Computed values

hexagonal close-packed titanium, biaxially strained by -1.6% in the (0001) plane
functional: PET-MAD-S 1.6 (machine-learned potential)
remark: without LO-TO splitting
maximum zone-center phonon frequency (no LO-TO splitting): 186 1/cm